First-principles data

formula  symmetry  system  method  remark  result
Zr2PdGa  P4/mmm  -  HSE06  -  density of states within about 0.2 eV of the Fermi energy 0.599 states/eV per atom
WTaN2  Cmc21, no. 36  -  PET-MAD-S 1.6 (machine-learned potential)  -  formation energy from the elements -0.8 eV per atom
SnPtMg4  R-3m, no. 166  In at the Mg position (InMg) (10-fold site), 6.25% In substitution  HSE06  doubtful: the k-mesh, or the interpolation on it, may be too coarse  density of states within about 0.4 eV of the Fermi energy 0.303 states/eV per atom
AlGaIn2N2P2  Pm, no. 6  -  r2SCAN  -  calculated density 4.850 g/cm³; ⟨dNN⟩ 2.109 Å; a-axis lattice constant 6.415 Å; lattice parameter b 3.678 Å; c 12.26 Å; ∠(a, c) of the conventional cell 99.67 degrees
AlIn3As4  I-42m, no. 121  -  LDA  -  calculated energy separation between the highest filled and lowest empty states 0.000 eV
Rh4Nb4AsP3  Pm, no. 6  -  r2SCAN  -  density of states within about 0.4 eV of the Fermi energy 0.586 states/eV per atom; GH 86.02 GPa; VRH Young's modulus 230.1 GPa; E_mix (ref. NbRhP and NbRhAs, both Pnma) 1.053 meV/atom; VRH Poisson's ratio 0.338; polycrystalline longitudinal sound velocity 6.218 km/s
RhLaP  I41md, no. 109  C at the P position (CP), substituted fraction x = 1/10  HSE06  doubtful: it includes the strain energy of another functional's geometry  ΔE_sub 3.5 eV
La5Ru2Au  Fmmm  neutral Au vacancy, 32-atom cell, from the pure elements  r2SCAN+SOC  -  defect formation enthalpy ΔHf 2.4 eV
HfWSiGe3  C2, no. 5  -  LDA (VWN)  -  calculated band gap 0.0 eV
AuSr2  I4/mcm, no. 140  -  r2SCAN+SOC  -  density of states within about 0.4 eV of the Fermi energy 0.736 states/eV per atom
PtMo3Se4Te4  R3m, no. 160  -  r2SCAN  -  density of states within about 0.4 eV of the Fermi energy 0.320 states/eV per atom
BiLaMgBaO5  Imm2, no. 44  -  MACE-MPA-0 (machine-learned potential)  -  formation energy from the elements -2.6 eV per atom
W2Se3Te  -  S at the Se position (SSe) (site 1 of 3) in a sheet, 8.33% S substitution  LDA  doubtful  EA 5.3 eV
WNbHf2C3  P-1, no. 2  -  r2SCAN  -  formation energy from the elements -0.8 eV per atom
Hf8C5N3  R-3m, no. 166  neutral C vacancy defect (VC) (site 1 of 3), supercell of 32 atoms  HISS  -  density of states within about 0.4 eV of the Fermi energy 0.182 states/eV per atom
Sc2YN  R-3m, no. 166  neutral Y vacancy defect (VY), supercell of 36 atoms  HSE12s  -  density of states within about 0.4 eV of the Fermi energy 0.794 states/eV per atom
Cs3H2Br  P-3m1, no. 164  neutral native H interstitial (H_i), supercell of 24 atoms  BLYP  -  net μ_spin per cell 1 Bohr magnetons; maximum site-projected spin moment 0.015 Bohr magnetons
Zr3Al2Zn3N8  Cm, no. 8  -  MN12-SX  -  calculated maximum bandgap in the neighbourhood of the Fermi energy 2.881 eV; calculated energy separation between the highest filled and lowest empty states 2.881 eV
CaIrO3  Cmcm  -  PBEsol  -  formation energy from the elements -1.8 eV per atom
Ga3B2As5  Imm2, no. 44  neutral As vacancy defect (VAs) (next to 1 B), 50-site supercell, all Δμ = 0 relative to the elemental phases  r2SCAN  -  defect formation enthalpy ΔHf 3.0 eV
Cu3Ni  R-3m, no. 166  -  SOGGA  -  density of states within about 0.2 eV of the Fermi energy 0.543 states/eV per atom
Pt2Ta2ZrSe10  P3m1, no. 156  neutral Pt vacancy defect (VPt) (site 1 of 2), 45-site supercell, all Δμ = 0 relative to the elemental phases  rVV10  -  defect formation enthalpy ΔHf 2.9 eV
B20 ruthenium monosilicide  -  W at the Ru position (WRu), substituted fraction x = 1/16  mBEEF  doubtful  net μ_spin per cell 0.480 Bohr magnetons; maximum site-projected spin moment 0.135 Bohr magnetons
Ru2Pd2SbAs  P-4m2  -  HSE06  -  density of states within about 0.4 eV of the Fermi energy 0.434 states/eV per atom; GH 60.67 GPa; VRH Young's modulus 164.0 GPa; E_mix (ref. RuPdSb and RuPdAs, both F-43m) 11.00 meV/atom; VRH Poisson's ratio 0.351; polycrystalline longitudinal sound velocity 5.134 km/s
VCa6SO7  F-43m, no. 216  -  PBEsol  -  density of states within about 0.4 eV of the Fermi energy 0.273 states/eV per atom; spin polarization near the Fermi level 98.86 %; maximum site-projected spin moment 0.854 Bohr magnetons; E_mix (ref. Ca6VO8 and Ca6VS8, both Fm-3m) 138.8 meV/atom
Ba3FeSn2O9  P-3m1  neutral O interstitial, 30-atom cell, from the pure elements  HSE06  doubtful: it includes the strain energy of another functional's geometry  defect formation enthalpy ΔHf 1.2 eV
Ag4SrGe2  P2/m, no. 10  neutral interstitial O atom (O_i), 28-site supercell, all Δμ = 0 relative to the elemental phases  OFR2  doubtful: it includes the strain energy of another functional's geometry  defect formation enthalpy ΔHf -1.7 eV
YTaN2  P63/mmc  (11-20) surface, 6.3 Å film  r2SCAN  -  E_vac − EF 3.2 eV
ZnPt4Co  P4/mmm, no. 123  (110)-oriented surface, film 5.8 angstroms in thickness  r2SCAN  doubtful: it includes the strain energy of another functional's geometry  γ_surf 2.1 J m-2
Ag2B2SSe3  C2  Sb substituting for Se (site 1 of 2), 1 in 12  HSE06  -  calculated maximum bandgap in the neighbourhood of the Fermi energy 1.034 eV; calculated energy separation between the highest filled and lowest empty states 0.714 eV; net μ_spin per cell 1 Bohr magnetons; maximum site-projected spin moment 0.440 Bohr magnetons
Hg2Rb4O  C2/m, no. 12  (010)-oriented surface, film 10.7 angstroms in thickness  HSE06  -  E_vac − EF 1.9 eV
Pd2Ca3  P4/mbm, no. 127  -  PBEsol  -  formation energy from the elements -0.6 eV per atom